{"formula": "decomposition of surface-bound Si2H6 to surface-bound SiH3SiH2 and H on Si-terminated PtSi(011) (b < a < c) bearing an Si precoverage of 15.8 per nm²", "case": "slab cell with a surface area of 1.58 nm²", "xc": "r²SCAN+rVV10//rev-vdW-DF2", "remark": "the same calculation in rev-vdW-DF2 missed its lab check on clean surfaces' barriers; the surface itself rearranges; the layer rearranges into a lower form than its reference; an adsorbed state may be short-lived; the search may have missed a lower arrangement of the layer", "reverse activation barrier from the separately adsorbed products [eV]": 1.95}
{"formula": "gaseous SI", "case": "name: sulfur monoiodide", "xc": "binary-encounter-Bethe (BEB) theory on G0W0 levels//ωB97X-D3(BJ)", "remark": "not checked against measurements", "electron energy at the peak of the ionization cross section [eV]": 56}